When tetragonal Ti<sub>2</sub>FeNi in #123 is calculated with r²SCAN, the imaginary dielectric function ε<sub>2</sub> (interband only) at 3 eV is 22 and the imaginary dielectric function ε<sub>2</sub> (interband only) at 5 eV is 12.
We ran r²SCAN+U on orthorhombic LiCd<sub>2</sub>CrF<sub>8</sub> in #65 and found that its depth of the other spin channel's band edge below the valence band maximum is 1.58 eV and its conduction band edge splitting ΔE<sub>c</sub> between spin channels is 0.23 eV.
When cubic KSrFeAmO<sub>6</sub> in #216 is calculated with r²SCAN+U, the K 3p PDOS per atom integrated over occupied states is 5.9, the centroid of the occupied K 3p PDOS (E<sub>VBM</sub> = 0) is -11.64 eV, the Fe 3d PDOS per atom integrated over occupied states is 5.6, the centroid of the occupied Fe 3d PDOS (E<sub>VBM</sub> = 0) is -5.89 eV, the Am 6d PDOS per atom integrated over occupied states is 1.6 and the centroid of the occupied Am 6d PDOS (E<sub>VBM</sub> = 0) is -3.44 eV.
When PbFe2I8 in C2/m is calculated with r²SCAN+U+rVV10, the effective hole mass 6° away from the [101] direction is 1.4 m_0, the hole eff. mass (b direction) is 6.2 m_0 and the m<sub>h</sub>* (28° from c) is 9.4 m_0.
We ran r²SCAN on monoclinic CoFe<sub>2</sub>Se<sub>4</sub> in #8 (remark: metallic, and in good metals electrons carry most of the heat) and found that its ratio of bulk to shear moduli (K/G) is 1.86, its longitudinal wave speed c<sub>L</sub> is 4.19 km s⁻¹, its shear-wave speed c<sub>s</sub> is 2.35 km s⁻¹, its average sound velocity is 2.61 km s⁻¹, its Debye temperature is 297 K and its minimum lattice contribution to the thermal conductivity is 0.72 W/m·K.
We ran r²SCAN on tetragonal Sc<sub>2</sub>Hf<sub>2</sub>Sn<sub>2</sub>N in #139 and found that its shortest Hf–N bond length is 2.18 Å, its shortest Sc–N bond length is 2.35 Å and its shortest Sc–Sn bond length is 3.00 Å.
When tetragonal GdCoOsSi<sub>2</sub> in #119 is calculated with r²SCAN, the V/N is 16 A^3/atom.
When YbTaO4 in C2/c is calculated with r²SCAN, the ratio of bulk to shear moduli (K/G) is 2.15, the longitudinal wave speed c<sub>L</sub> is 5.30 km s⁻¹, the shear-wave speed c<sub>s</sub> is 2.84 km s⁻¹, the average sound velocity is 3.17 km s⁻¹, the Debye temperature is 414 K and the minimum lattice contribution to the thermal conductivity is 1.2 W/m·K.
We ran r²SCAN+U on Tl2AgCo3F12 in R-3m and found that its V/N is 15 A^3/atom.
We ran r²SCAN+rVV10 on Rb3Pu3SnSe8 in R-3m and found that its shortest Sn–Se bond length is 2.80 Å, its shortest Pu–Se bond length is 2.91 Å and its shortest Rb–Se bond length is 3.42 Å.
When monoclinic RbLiNpBr<sub>5</sub> in #15 is calculated with r²SCAN+rVV10, the net magnetic moment μ is 0.0 μB/atom.
When Ba2InUS6 in P21/c is calculated with r²SCAN+rVV10 shifted to the HSE06 gap, the index of refraction at 589 nm for light polarized 17° from the c-axis is 2.62, the index of refraction along b at a wavelength of 589 nm is 2.63 and the refractive index at 589 nm in a direction 52° from the a axis is 2.64.
We ran r²SCAN on orthorhombic niobium oxide phosphate in #33 and found that its average Nb Bader charge is 3.02 e, its average P Bader charge is 3.93 e and its average O Bader charge is -1.39 e.
We ran r²SCAN on orthorhombic Sc<sub>6</sub>IrZn<sub>5</sub> in #65 and found that its absorption cross section per unit volume of a small sphere in water from 400 to 700 nm is 18 μm²/μm³ and its absorption cross section per unit volume of a small sphere in water from 700 to 1350 nm is 7.2 μm²/μm³.
When CaAl2Si2O8 (Ca-feldspar, P-1) is measured, the shear modulus is 38 GPa, the Young's modulus is 99 GPa and the bulk modulus is 85 GPa. When CaAl2Si2O8 (anorthite, P-1) is measured, the Poisson's ratio is 0.29 (298 K, average over crystal directions) and the density is 2.76 g/cm³ (298 K, X-ray). When trigonal CAS2 in #165 is calculated with r²SCAN, the shear modulus is 49.7 GPa, the Young modulus is 129 GPa, the Poisson's coefficient ν is 0.30, the ρ<sub>calc</sub> is 2.77 g/cm³, the bulk modulus (K) is 104 GPa and the universal anisotropy index A^U is 0.30.
We ran r²SCAN on orthorhombic LaNiIn<sub>2</sub> in #63 and found that its shortest Ni–In bond length is 2.67 Å and its shortest La–Ni bond length is 3.07 Å.
We ran r²SCAN on CeCrOS2 in C2/m and found that its plasma energy is 0.66 eV, its Fermi velocity v<sub>F</sub> (rms) is 0.75 ×10⁵ m/s, its product of resistivity and mean free path is 135 ×10⁻¹⁶ Ω m², its minimum plasma frequency is 0.44 eV, its ω<sub>p</sub>,max is 0.90 eV and its product of bulk resistivity and mean free path (ρ<sub>0λ</sub>) along the optimal axis is 86.2 ×10⁻¹⁶ Ω m².
We ran r²SCAN on triclinic ordered Mg<sub>0.25</sub>Zn<sub>1.75</sub>Rh in #2 and found that its ΔH<sub>f</sub> is -0.3 eV per atom.
We ran HSE on NiPd3Se4 in P42/m and found that its computed minimum vertical gap between the valence and conduction bands is 0.79 eV, its bandgap calculated with spin–orbit coupling (SOC) is 0.42 eV and its computed minimum direct band gap with spin-orbit coupling is 0.73 eV.
We ran r²SCAN+rVV10 on trigonal zirconium(I) chloride in #164 (remark: metallic, and in good metals electrons carry most of the heat) and found that its ratio of bulk to shear moduli (K/G) is 2.07, its longitudinal wave speed c<sub>L</sub> is 4.04 km s⁻¹, its shear-wave speed c<sub>s</sub> is 2.19 km s⁻¹, its average sound velocity is 2.45 km s⁻¹, its Debye temperature is 259 K and its minimum lattice contribution to the thermal conductivity is 0.59 W/m·K.
When monoclinic La<sub>4</sub>Ag<sub>3</sub>Au in #6 is calculated with r²SCAN, the reflectivity (450 nm) is 46 %, the reflectivity (550 nm) is 55 %, the reflectivity (633 nm) is 63 % and the reflectivity (650 nm) is 63 %.
When monoclinic Rb<sub>2</sub>Hg<sub>3</sub>Br<sub>8</sub> in #12 is calculated with r²SCAN+rVV10, the ΔH<sub>f</sub> is -1.0 eV per atom.
We ran r²SCAN on tetragonal PtZn<sub>8</sub> in #139 and found that its Pt 5d PDOS per atom integrated over occupied states is 9.4, its occupied Pt 5d band center relative to the Fermi level is -3.85 eV, its Zn 3d PDOS per atom integrated over occupied states is 10 and its occupied Zn 3d band center relative to the Fermi level is -8.04 eV.
When trigonal Sn<sub>3</sub>I<sub>4</sub>Br<sub>2</sub> in #164 is calculated with r²SCAN+rVV10 shifted to the HSE06 gap, the computed absorption onset relative to the band gap is 0.37 eV, the direct absorption edge (α = 10 μm⁻¹) is 3.29 eV, the linear absorption coefficient (direct transitions, 589 nm) is 0.00 per μm and the ideal PCE at 0.5 μm absorber thickness (direct transitions only) is 10.9 %.
We ran r²SCAN+rVV10 on monoclinic Ba<sub>8</sub>PtN<sub>2</sub> in #15 and found that its net magnetic moment μ is 0.1 μB/atom.
We ran HSE on triclinic Ca<sub>2</sub>Zn<sub>7</sub>F<sub>18</sub> in #2 and found that its computed minimum vertical gap between the valence and conduction bands is 6.71 eV and its bandgap calculated with spin–orbit coupling (SOC) is 6.67 eV.
We ran r²SCAN shifted to the HSE06 gap on tetragonal Zn<sub>3</sub>BeSe<sub>4</sub> in #121 and found that its long-wavelength limit of the optical refractive index n<sub>∞</sub> is 2.44, its optical permittivity ε<sub>opt</sub> is 5.94, its 589 nm refractive index is 2.57, its long-wavelength Δn is 0.008, its birefringence at 589 nm is 0.011 and its Abbe number is 15.
We ran r²SCAN+U on Ca4NiO6 in R-3c and found that its energy separation ΔE to the next valence band is 0.00 eV.
When cubic CrFe<sub>4</sub>Ir in #216 is calculated with r²SCAN, the imaginary dielectric function ε<sub>2</sub> (interband only) at 0.5 eV is 31, the imaginary dielectric function ε<sub>2</sub> (interband only) at 0.75 eV is 38, the imaginary dielectric function ε<sub>2</sub> (interband only) at 1 eV is 62, the imaginary dielectric function ε<sub>2</sub> (interband only) at 1.25 eV is 48, the imaginary dielectric function ε<sub>2</sub> (interband only) at 1.5 eV is 39 and the imaginary dielectric function ε<sub>2</sub> (interband only) at 2 eV is 22.
We ran r²SCAN on monoclinic RhAu<sub>2</sub>Zn<sub>8</sub> in #12 and found that its real part of the dielectric function at 633 nm is -17 and its imaginary part of the relative permittivity at 633 nm is 16.
When KLi3U2Se6 in C2/m is calculated with r²SCAN+rVV10, the E<sub>hull</sub> is 74 meV per atom, the atomisation energy per atom is 4.29 eV per atom, the ρ<sub>calc</sub> is 5.49 g/cm³ and the heat of formation with spin-orbit effects included is -1.457 eV per atom.
When monoclinic PbMn<sub>5</sub>Cl<sub>12</sub> in #12 is calculated with r²SCAN+U+rVV10, the electron effective mass along the b axis is 1.4 m_0 and the electron m* (∥ a) is 1.4 m_0.